- CeTh (space group P4/nmm, #129): r²SCAN D_calc 10.27 g/cm^3, energy relative to competing phases 25 meV per atom, cohesive energy of the solid 4.93 eV atom⁻¹, density of states at the Fermi level 1.84 per eV per atom
- CdGeN2 (space group I-42d): r²SCAN+rVV10 D_calc 6.83 g/cm^3, energy relative to competing phases 9 meV per atom, cohesive energy of the solid 3.90 eV atom⁻¹
- K2MgCrF6 (space group Cmmm, #65): r²SCAN+U D_calc 3.28 g/cm^3, energy relative to competing phases 34 meV per atom
- LiFeSiO4 (space group I-4, #82): r²SCAN+U D_calc 3.02 g/cm^3
- Hg2FeWO6 (space group Imm2, #44): r²SCAN+U D_calc 8.83 g/cm^3, energy relative to competing phases 112 meV per atom
- Li3Cr2O5 (space group C2/m): r²SCAN+U D_calc 4.03 g/cm^3, energy relative to competing phases 30 meV per atom
- K2UTcO6 (space group Fm-3m, #225): r²SCAN D_calc 6.17 g/cm^3, cohesive energy of the solid 5.57 eV atom⁻¹
- LaSeCl (space group P-62m, #189): PBE D_calc 5.19 g/cm^3, energy relative to competing phases 143 meV per atom, cohesive energy of the solid 4.85 eV atom⁻¹
- lead(II) hydroxide (space group P31m, #157): r²SCAN+rVV10 D_calc 6.47 g/cm^3, cohesive energy of the solid 3.77 eV atom⁻¹ [observed: Pb(OH)2 (phase not stated): density 5.69 g/cm³]
- Li2Ga7 (space group C2/m, #12): r²SCAN D_calc 4.91 g/cm^3, energy relative to competing phases -25 meV per atom, cohesive energy of the solid 2.79 eV atom⁻¹
- ScMnCo3Ni (space group R3m): r²SCAN D_calc 7.20 g/cm^3, energy relative to competing phases 3 meV per atom, cohesive energy of the solid 4.62 eV atom⁻¹, density of states at the Fermi level 0.74 per eV per atom
- RbAuSe2 (space group Immm): r²SCAN+rVV10 D_calc 6.40 g/cm^3, cohesive energy of the solid 3.13 eV atom⁻¹